DFT results

- rhombohedral Ti5C4N (#166): isotropic Eliashberg theory in r²SCAN Tc (isotropic Migdal–Eliashberg) 0.6 K
- C-type Gd2O3: r²SCAN formation energy from the elements -3.72 eV/atom; vs measured: formation enthalpy -1819.6 kJ/mol (298.15 K)
- GeS (Cmcm): G₀W₀@r²SCAN G0W0 onset of fast impact ionisation for electrons 4.46 eV, calculated G0W0 quasiparticle gap used in the ionisation rate calculation 0.85 eV, G0W0 onset of fast hole-initiated impact ionisation 4.3 eV, G0W0 quasiparticle lifetime of electrons 15 eV above the conduction band minimum 0.46 fs; vs measured: GeS (B16, Pnma): band gap 1.77 eV
- TiNb3N4 (Pm-3m): r²SCAN, for the best-conducting or the mean polarisation (remark: above a zero of ε1 at 3.53 eV that is too damped to count) lowest plasmon energy for the most conductive or the average polarisation 16.14 eV
- double perovskite IrMgLa2O6: r²SCAN with the gap of HSE06, with independent particles extinction coefficient κ of the film at a wavelength of 193 nm 0.20, 193 nm refractive index (RI) of the film 2.71
- orthorhombic GaNiSc2Ge5 (#38): r²SCAN atomic volume 17.6 Å³ per atom
- rhombohedral Bi4Te3S3 (#160): r²SCAN+D4 K0 30 GPa
- monoclinic Ni3Ca2O8 (#12): r²SCAN optical dielectric constant calculated with r2SCAN 7.14
- CsCeSiSe4 (P212121): r²SCAN K0 19 GPa
- rhombohedral CsBrF6 (#148): HSE06+D3 calculated minimum direct energy gap 5.40 eV, calculated electronic band gap Eg with SOC included 5.17 eV, theoretical density 3.75 g cm⁻³, energy above the convex hull of competing phases -65 meV atom⁻¹
- Mg2Si2AsP3 (C2): r²SCAN phononic thermal conductivity κph parallel to the crystallographic a axis at room temperature from the BTE at the r2SCAN level 19.08 W/m·K, b-axis lattice thermal conductivity at room temperature from the Boltzmann transport equation with r2SCAN 18.41 W/m·K, κL,c(300 K) from DFT (r2SCAN) + phonon BTE 21.04 W/m·K, κ-weighted median phonon MFP (r2SCAN, BTE, 300 K) 185.4 nm, directionally averaged lattice thermal conductivity κl at room temperature for a monoisotopic composition (Peierls–Boltzmann equation, r2SCAN) 20.21 W/m·K, proportion of heat-carrying phonon scattering due to four-phonon interactions in an r2SCAN BTE calculation at room temperature 6.5 %
- orthorhombic Sc5Si2Sb2 (#64): r²SCAN formation energy from the elements -0.98 eV/atom
- rhombohedral NiZnO2 (#166): r²SCAN+U theoretical density 6.86 g cm⁻³, energy above the convex hull of competing phases 61 meV atom⁻¹
- In3GaSb4 (P-43m), (210) surface: r²SCAN+rVV10 γ_surf 0.70 J/m^2
- Sn2TeS (P21/m), gap: HSE06, wavelength: 589, thickness: 500: r²SCAN+rVV10 with independent particles and HSE06's gap, at long wavelengths n(0) (IPA) 4.10, zero-frequency birefringence at the independent-particle level 0.247
- CoSO4 (Cmcm): r²SCAN+U maximum local magnetic moment 2.62 Bohr magnetons, Js 0.00 T, FM stabilisation energy against the most favourable competing order -7 meV per magnetic atom; vs measured: ordered moment 3.3 μB (α, for Co, 4.2 K)
- X2-Sc2SiO5: Boltzmann equation in the hybrid HSE06 relative coherence contribution to the lattice thermal conductivity at room temperature (BTE, HSE06) 28.59 %, lattice thermal conductivity anisotropy ratio κ_max/κ_min at room temperature (BTE, HSE06) 1.23, phonon thermal conductivity κph in the direction where it is lowest, from the Boltzmann equation with HSE06 at room temperature 2.85 W/m·K, avg. phonon linewidth/frequency (300 K, BTE, HSE06) 3.14 %, HSE06 lattice thermal conductivity κ_lat at room temperature, averaged over x, y and z 3.09 W/m·K; vs measured: thermal conductivity 7.5 W/(m K) (monoclinic C2/c, single crystal, 303 K, undoped)
- orthorhombic Ga3RhYGe (#63): r²SCAN net magnetization 0.00 μB per atom
- chalcopyrite-type ZnGeP2: an independent-particle absorption spectrum (r²SCAN, shifted to HSE06's gap) calculated offset of the absorption edge above Eg 0.56 eV, Δn at 589 nm 0.047, optical constant n at 589 nm 3.58; vs measured: size of the birefringence 0.039 (single crystal, positive (ne > no)), refractive index 3.14 (at 2300 nm)
- tetragonal HgK2SiTe4 (#121): r²SCAN net magnetization 0.00 μB per atom
- spinel Ga2ZnO4: Boltzmann equation in the hybrid HSE06 relative coherence contribution to the lattice thermal conductivity at room temperature (BTE, HSE06) 3.15 %, lattice thermal conductivity anisotropy ratio κ_max/κ_min at room temperature (BTE, HSE06) 1.00, lowest principal lattice thermal conductivity κ_lat at room temperature with the HSE06 hybrid functional 23.3 W/m·K, avg. phonon linewidth/frequency (300 K, BTE, HSE06) 1.59 %, orientationally averaged κph at room temperature from the BTE with HSE06 force constants 23.34 W/m·K; vs measured: thermal conductivity 22.1 W/(m K) (spinel, single crystal, 298 K)
- orthorhombic AlSiCN (#31): at 0 K, r²SCAN+rVV10 maximum clamped Pockels coefficient r^S 0.97 pm/V, largest product of refractive index cubed and clamped Pockels coefficient 12.7 pm/V, maximum clamped electro-optic figure of merit n³r/ε (ε along the field) 1.26 pm/V
- tetragonal SnIn2ZnP4 (#121), carriers: holes: HSE06 hole mass mh along the lowest-mass direction with the HSE06 hybrid functional 0.50 m_e, largest principal hole effective mass (HSE06) 0.58 m_e, assured hole density-of-states effective mass (HSE06) 0.65 m_e, hole Fermi surface complexity factor (HSE06) 1.4, assured p-type complexity factor at the HSE06 level 1.4, HSE06 minimum direct VB1–VB2 splitting near the VBM 0.03 eV
- Zr2CO (C2/c): r²SCAN formation energy from the elements -1.95 eV/atom
- tetragonal Al2CoMn (#139), j: 0.9, double counting: fixed, bands: r2scan, kelvin: 600: r²SCAN+DMFT at 600 K with J = 0.9 eV and a fixed double counting, paramagnetic, with an assumed rate for phonons DMFT resistivity in the paramagnetic state at 600 K 120 μΩ cm, paramagnetic DMFT Seebeck coefficient at 600 K -6 uV/K
- chalcopyrite CuBSe2 (#122): r²SCANh calculated E_gap 2.30 eV
- cubic Zr2Gd2O7(211) surface (#227): r²SCAN γ_surf 1.56 J/m^2
- hexagonal Sc2SbTe (#194): r²SCAN+rVV10 atomic volume 25.2 Å³ per atom
- orthorhombic Ti3GeO8 (#21): Boltzmann equation in r²SCAN+U+rVV10 proportion of κ_lat due to intermode phonon tunnelling at room temperature (Boltzmann transport, r²SCAN+U) 5.81 %, lowest directional κL at room temperature (r2SCAN+U, phonon BTE) 9.99 W/m·K, lattice thermal conductivity anisotropy κ_max/κ_min at room temperature (r2SCAN+U, BTE) 1.49, mean relative phonon linewidth at room temperature (BTE, r2SCAN+U) 2.21 %, orientation-averaged phonon thermal conductivity at room temperature calculated with vdW-corrected r²SCAN+U 13.2 W/m·K
- orthorhombic PtRh4Sr2B4 (#69): Meep, on r²SCAN wire-grid ER (365 nm) 21.4 dB, optical transmittance of the wire grid at a wavelength of 365 nm 65 %
- rhombohedral ZnHgSeS (#160): AMSET without the carriers' screening of phonons (r²SCAN's bands fitted to HSE06's, with spin-orbit coupling) polar optical phonon (POP) fraction of intrinsic electron scattering at 900 K 96 %, AMSET peak σS² along the most favourable axis divided by σS² along the least favourable axis at equal n-type doping and 900 K 1.1, n-type PF_max at 900 K (AMSET, best axis) 4.5 μW/(cm K²), electrical conductivity σ calculated with AMSET for 10¹⁹ cm⁻³ electron doping at 900 K 123 S/cm, AMSET-calculated mobility at 900 K for an electron concentration of 10¹⁹ cm⁻³ 77 cm²/(V s)
- orthorhombic Al3BN4 (#31): r²SCAN low-frequency dielectric constant 9.0